compound; system; method; remark; result
β-Si₃N₄; As_N, charge +1, spin 1/2, on the N site with 3 Si at a mean 1.73 Å, about C3h symmetry, nucleus: N with 3 Si at 1.71 to 1.74 Å, 3.01 Å from the atom with the most spin, mean of 6 alike; DFT-HSE06; this charge is never the stable one; "smallest-magnitude principal value of the ¹⁴N hyperfine tensor 1.38 MHz; ¹⁴N HFC principal value A_ii (second largest in magnitude) 1.42 MHz; A(¹⁴N) principal value (largest in magnitude) 3.68 MHz; core-polarization contribution to the ¹⁴N isotropic hyperfine coupling constant -0.58 MHz"
bare GaN(10-10); reaction GaH(g) → GaH* (adsorption of a growth species), 1.32 nm² cell; HSE06-D3(BJ)//r2SCAN+rVV10; not checked against measurements; energy change on adsorption ΔE -2.62 eV
Zn(C₂H₅)Cl* → Zn(C₂H₅)* + Cl* on Ir(111); -; harmonic transition-state theory on r2SCAN+rVV10//rev-vdW-DF2; the same calculation in rev-vdW-DF2 missed its lab check on barriers; "lg(k_rev/s⁻¹) at 300 °C, site-normalised, unit coverages 10.0; log10 γ at 300 °C, γ = reaction probability per gas-surface collision 0.0"
InGaZnO₄ (amorphous, low density, 5.53 g/cm³); "Zn atom (neighbours O at 2.01, 2.02, 2.03 and 2.47 Å; H at 1.71 Å; nearest metal Zn at 2.81 Å; 1.71 Å from the defect) at interstitial H (charge -1; as H on metal; nearest metals Zn at 1.7 Å, In at 1.9 Å, Zn at 2.9 Å, In at 2.9 Å and In at 3.4 Å)"; DFT-r2SCAN; "not checked against measurements; a learned potential made the glass; usually not the lowest form at this charge; without the cell's charged background, about 0.2 eV higher per unit of positive charge; with the core hole its sign may differ"; "initial-state Zn 1s core-level shift (CLS) from the mean Zn binding energy in the defect-free film 0.79 eV; initial-state Zn 1s core-level shift (CLS) from the same atom's binding energy in the pristine structure 0.26 eV"
Zn adatom on freestanding h-BN monolayer with a one-ring, six-atom pore, 6 rim atoms each bonded to one H; where it lands, in a periodic sheet of 72 atoms; r2SCAN+rVV10; -; "highest occupied molecular orbital (HOMO) energy with respect to the vacuum on the atom's side of the sheet -6.11 eV; bottom empty electronic level, measured from the vacuum level on the side where the atom sits -1.37 eV"
pristine NiSi(010) in the Pnma setting with b as the smallest lattice parameter; N atom (bonded to 2 C and Si, and to Si of the surface) of intact adsorbed SiMe3(NMe2), coverage 0.89 per nm²; r2SCAN ΔSCF on r2SCAN+rVV10 geometries; "not checked against measurements; the thin slab distorts; the surface is metastable, as it has a lower form"; "N 1s BE shift from N attached to 2 C and one Si in TMSDMA vapor, after addition of the adsorbate-free substrate's work function 1.30 eV; N 1s BE shift (initial-state only, adsorbate-free surface WF added, vs. N bound to 2 C and Si in TMSDMA gas) 3.82 eV; final-state term of ΔE_B(N 1s) relative to N bonded to 2 C and Si in gaseous (CH3)3SiN(CH3)2 (adsorbate-free work function φ added to the surface E_B) -2.52 eV"
hydroxylated α-Al2O3(0001), with 15.3 bridging OH per nm²; O atom (bonded to C and Hf) of intact adsorbed Hf(OMe)4, coverage 0.73 per nm²; PBEsol ΔSCF on r2SCAN+rVV10 geometries; not checked against measurements; binding-energy shift ΔE_b of the O 1s photoemission peak, with O attached to C and Hf in gaseous hafnium(IV) methoxide as the reference -2.32 eV
product complex of the gas-phase ligand exchange Nb((CH3)3CN)(N(CH3)2)3 + SiH2Cl2 → Nb((CH3)3CN)(N(CH3)2)2Cl + SiH2ClN(CH3)2; singlet; ωB97M-V//ωB97X-D3(BJ); not checked against measurements; H − H(separated reactants) at 298 K -147.3 kJ/mol